DFT results

| compound | space group | system | functional | remark | result |
|---|---|---|---|---|---|
| alpha-LaB3O6 | - | point defect Be_B, Wyckoff position 4e at (0, 0.78, 0.25) | r2SCAN with HSE06 band edges | further charges may be stable | E_ZPL (electron capture, initial charge 0) 6.09 eV; reorganization energy for electron capture by the q = 0 defect 1.25 eV; mean energy of the phonons coupled to electron capture by a center of charge 0 101 meV; S (Huang–Rhys, lower bound) for e⁻ capture at q = 0 12.4; classical nonradiative multiphonon (NMP) barrier for electron capture in charge state 0 4.69 eV; peak photon energy emitted if electron capture by the 0 charge state is radiative 4.84 eV |
| (105)-oriented Ba2Ag2NiO2Se2 surface | I4/mmm, #139 | outermost layer a half layer of O, subsurface Ag | r²SCAN | - | E − E_VBM of occupied surface states 0.27 eV; directionally averaged tensile surface stress -0.4 N/m |
| CoSn4 intermetallic | Ccce, #68 | - | r²SCAN | - | net magnetic moment μ 0.0 μ_B/atom |
| Ca5MgZn2 intermetallic | I4/mcm, #140 | (110) face, outermost layer a half layer of Ca2Mg2, subsurface 2 Ca | r²SCAN | - | γ_surf 0.7 J/m2 |
| florenskyite (TiFeP) | - | (001) face, outermost layer Fe, subsurface P | r²SCAN | - | Fe magnetic moment (topmost sites, within atomic spheres) 2.77 μB |
| Ba4ZrO6 (barium zirconium oxide) | R-3c, #167 | (10-11) face, outermost layer O, subsurface Ba, from the bulk band edges | r²SCAN | - | valence band maximum below the vacuum level 3.4 eV |
| C12H10O2PbS2 | P21/c | - | r2SCAN+rVV10 | - | formation enthalpy -0.2 eV per atom |
| antifluorite Na2S | Fm-3m, #225 | point defect Cl_S | r2SCAN with HSE06 band edges | - | trap level Et − Ev (1+/0) 3.42 eV; trap depth Ec − Et (1+/0) 0.11 eV |
| (110)-oriented Ag2InGaTe2Se2 surface | C2, #5 | outermost layer Se, subsurface In and, on the other side, outermost layer Ag, subsurface Te | r2SCAN+rVV10 | - | mean E_surf 0.41 J/m2; average isotropic surface stress (positive = tensile) 0.2 N/m |
| (111)-oriented C12H6Li2O4 surface | P21/c, #14 | outermost layer O (out of HC3O), subsurface 2 H, HC3 (out of HC3O) and H | r2SCAN+rVV10 | - | calculated electronic band gap of the surface 2.44 eV |
| MnGa12 intermetallic | Im-3m, #229 | (110) face, outermost layer Ga, subsurface Ga | r²SCAN | - | work function Φ 4.5 eV |
| MgCu2-type SrPt2 | - | neutral point defect V_Sr, Sr-rich limit | r²SCAN | - | ΔEf without atomic relaxation 2.73 eV; ΔM_tot 0.0 μB |
| diopside (CaMgSi2O6) | - | point defect V_Si | r2SCAN with HSE06 band edges | - | no. of unpaired e⁻ (charge -4) 0.00 |
| KSn2Br5 (potassium tin bromide) | I4/mcm, #140 | (001) face, outermost layer a half layer of Sn2Br, subsurface 2 Br, from the bulk band edges | r2SCAN+rVV10 | - | valence band maximum below the vacuum level 6.1 eV |
| NiV2O6 (nickel vanadium oxide) | C2/c, #15 | (100) face, outermost layer 2 O, subsurface V and O | r2SCAN+U | - | E − E_VBM of occupied surface states 0.78 eV; directionally averaged tensile surface stress 0.4 N/m |
| (110)-oriented KZn(HPO4)(H2PO4)·H2O surface | P-1, #2 | outermost layer H (out of HO), subsurface H (out of HO), O (out of HO), K, O (out of HO) and H2PO, from the bulk band edges | r²SCAN | - | electron affinity 0.5 eV |